First-principles data

chalcopyrite-type GeP2Zn by HSE06 hybrid DFT (remark: the highest of several in any direction) => LO phonon frequency at Γ 411 1/cm
brucite H2MgO2 by r²SCANh (remark: the highest of several in any direction) => LO phonon frequency at Γ 3908 1/cm
spinel Fe2O4Zn by BLYP (remark: the highest of several) => LO phonon frequency at Γ 462 1/cm
wakefieldite-(Nd) (NdO4V) by B3LYP (remark: the highest of several in any direction) => LO phonon frequency at Γ 953 1/cm
spinel Cr2S4Zn by PBE+U (remark: the highest of several) => LO phonon frequency at Γ 376 1/cm
N5Ta3 (space group Cmcm, No. 63) by DFT (PBE) (remark: the highest of several in any direction) => LO phonon frequency at Γ 917 1/cm
Ruddlesden-Popper Sr2TiO4 (space group I4/mmm) by DFT (PBE) (remark: the highest of several in any direction) => LO phonon frequency at Γ 688 1/cm
ilmenite MgO3Ti by DFT-LDA (remark: the highest of several in any direction) => LO phonon frequency at Γ 812 1/cm
scheelite-type BaO4W by B3LYP (remark: the highest of several in any direction) => LO phonon frequency at Γ 896 1/cm
MnWO4 (space group P2/c) by revPBE+D3 (remark: D3 may have made this false; the highest of several in any direction) => LO phonon frequency at Γ 800 1/cm
cubic perovskite CoF3Rb by PBE+U (remark: the highest of several) => LO phonon frequency at Γ 427 1/cm
tetragonal Na3PS4 (space group P-42_1c, No. 114) by HSEsol (remark: the highest of several in any direction) => LO phonon frequency at Γ 585 1/cm